Computed values

O vacancy with 2 N in place of 2 O beside it near the interface of SiO2 on the polar faces of GaN, 0.7 Å into the amorphous SiO2 from interface 1, the Ga face, (0001), of GaN against SiO2
functional: TASK
remark: one site in one model; shallow levels aren't counted; involves a charge at which two N have bonded as N2 or its anion; the defect moves or rebonds away from this site; includes a wider rearrangement of the stack; its depth differs with its charge
thermodynamically stable charge state for E_F at the GaN valence band maximum: 3 e
stable charge q at the GaN conduction-band edge Fermi level position: -1 e

N dangling bond (backed by two Si) with S in place of the N near the interface of Si3N4 on the polar faces of GaN, 5.4 Å into the amorphous Si3N4 from interface 1, the Ga face, (0001), of GaN against Si3N4
functional: DFT-HSE06
remark: one site in one model; shallow levels aren't counted
thermodynamically stable charge state for E_F at the GaN valence band maximum: 1 e
stable charge q at the GaN conduction-band edge Fermi level position: 0.00 e